Computed values

At the transition-state theory on rev-vdW-DF2//r2SCAN+rVV10 level, the reaction O-H* + MoO2Br2 → O-MoO2Br* + HBr at a full inhibitor layer of acetic acid (bound by AcOH + OH* → C2H3O2* + H2O; 3.4 per nm²) on amorphous SiO2 with 4.1 OH per 100 Å² of surface (cell footprint 1.45 nm², gas pressure set to 10 Pa) (remark: not checked against measurements; one patch of a glass that a learned potential made; the slab has a lower form; with estimated vibrations) shows an Arrhenius Ea of the reaction from the adsorbed state at 400 °C of 1.49 eV, a log10 of the first-order rate constant for reaction of the adsorbed species, in s⁻¹, at 400 °C of 2.1, a base-10 logarithm of the reverse rate coefficient in s⁻¹ at 400 °C of 4.7, an Arrhenius desorption energy E_des of the gaseous product, T = 400 °C of 0.23 eV, a common logarithm of k_des in s⁻¹ for the volatile product at 400 °C of 13.0 and a log10 of the reaction probability per surface collision at 400 °C of -11.0.